{"formula": "amorphous La35Al33Hf32 oxide", "xc": "r²SCAN with HSE06's shift", "remark": "a learned potential made the glass", "computed Tauc gap [eV]": 5.77, "refractive index at 633 nm": 1.945}